{"formula": "intermetallic La₂CuAu", "sg": "#38", "case": "cell parameters taken from La₂PtAu", "xc": "r2SCAN meta-GGA", "remark": "doubtful", "EPC constant λ": 0.422}